DFT results

gas-phase dissociation Nb(vinyl)Cl4⁺ (rearranged) → NbCl4 + C2H3⁺ / ωB97M-V//ωB97X-D3(BJ) (remark: not checked against measurements; far from the other functionals) / dissociation energy at 0 K: 1.98 eV